Simulation summary

When neutral v_{H} in a sheet of LuHCl (supercell of 24 atoms) is calculated with optB88-vdW, the computed width of the largest electronic gap close to EF is 0.245 eV and the computed energy gap between occupied and unoccupied states is 0.000 eV.
We ran r2SCAN+D3(BJ) on a neutral Bi interstitial in BiSb5Se6Te3 (P1) (30-atom cell) and found that its maximum host-atom displacement Δr_max is 1.086 Å.
When La2Cu3Al (P63/mmc, No. 194) is calculated with r2SCAN+SOC, the average DOS within approximately ±0.4 eV of the Fermi level is 0.473 states/eV per atom.
When a (10-10) slab of Ti2ZnAl3 (P63/mmc, No. 194) (8.9 Å slab) is calculated with PET-OMAD-S (machine-learned potential), the surface energy per unit area is 1.74 J/m².
We ran hybrid DFT (HSE06) on a (010) film of LaIrAl (about 8 Å thick (on the ordered crystal's own axes), with Ga for the outermost Al) and found that its average DOS within approximately ±0.2 eV of the Fermi level is 0.524 states/eV per atom.
When neutral v_{Co} (site 5 of 6) in Co6NiGe4 (P3m1, No. 156) (supercell of 33 atoms) is calculated with DFT (r2SCAN), the average DOS within approximately ±0.4 eV of the Fermi level is 0.702 states/eV per atom, the spin polarisation near the Fermi level is -46.03 %, the net spin magnetisation per cell is 20.96 μB and the maximum atom-resolved spin moment is 1.798 μB.
We ran r2SCAN+D3(BJ)-ATM on W substituting for In in CuAu-ordered CuInS2 (P-4m2) (1 in 8) and found that its net spin magnetisation per cell is 1 μB and its maximum atom-resolved spin moment is 0.602 μB.
We ran hybrid DFT (HSE06) on MgZn5O6 (P-4m2, No. 115) and found that its computed width of the largest electronic gap close to EF is 2.702 eV and its computed energy gap between occupied and unoccupied states is 2.702 eV.
When a (010) slab of Ba3IrO6 (C2/m, No. 12) (6.0 Å slab) is calculated with HISS (remark: not the ground state), the computed VBM–CBM gap is 2.81 eV.
When neutral v_{Pb} (site 3 of 4) in Pb8S4SeTe3 (P-1, No. 2) (32-atom supercell, elemental reference states) is calculated with DFT (r2SCAN), the defect formation energy is 2.39 eV.
We ran LDA+SOC on Br_{Te} in CdI2-type hafnium ditelluride (sublattice concentration 1/18) and found that its average DOS within approximately ±0.4 eV of the Fermi level is 0.346 states/eV per atom.
When a (11-20) slab of BiSF (P63mc, No. 186) (6.0 Å slab) is calculated with r2SCAN+rVV10, the surface energy per unit area is 0.59 J/m².
When Rh4Ag5 (I4/mmm) is calculated with DFT (r2SCAN), the mass per unit volume is 11.25 g cm⁻³, the mean nearest-neighbour (NN) spacing is 2.757 Å, the lattice parameter a is 8.344 Å, the lattice constant c is 4.033 Å and the mean separation ⟨d⟩ between silver and its 12 closest neighbors is 2.808 Å.
When Nb3VB4 (Pc, No. 7) is calculated with PET-OMat-S (machine-learned potential), the average volume per atom is 11.0 Å3/atom.
We ran HSEsol on the (110) surface of Ag4CuAl3 (P2/m) (7.4 Å film) (remark: doubtful: it includes the strain energy of another functional's geometry) and found that its surface energy per unit area is 0.93 J/m².
When a neutral Ba vacancy (site 1 of 3) in Ba3MgTaNbO9 (P3m1) (30-atom cell, from the pure elements) is calculated with r2SCAN+D3(BJ), the defect formation energy is 10.34 eV.